DFT results

compound, system, method, remark, E_f (q = +1) [eV], E_f (q = -1) [eV]
"H interstitial (H_i) near the interface, o-HfO₂(100) on a-SiO₂", "3.5 Å into the orthorhombic HfO2 from interface 1, bonded to 1 O at charge +1, bonded to 3 Hf at charge -1, Fermi level at the VBM of orthorhombic HfO2, against H2 molecules", hybrid DFT (HSE06), one site in one model; not checked against measurements, -2.66, 5.28